Simulation summary

With rev-vdW-DF2, we obtain for Ir(cyclo[CH2CHCHCHCHCH])(MeCp) adsorbed on Ir(100) (remark: a bond is so stretched that an adsorbate may be little more than its pieces; an adsorbate's ring lies on the surface, and has nearly left its metal) a minimum Ir(ads)-Ir(surf) bond distance of 2.51 Å, a shortest C–Ir bond length between adsorbate and surface of 2.12 Å, a longest C-C bond length in the adsorbate of 1.52 Å and an Ir–C bond length in the adsorbate of 2.04 Å.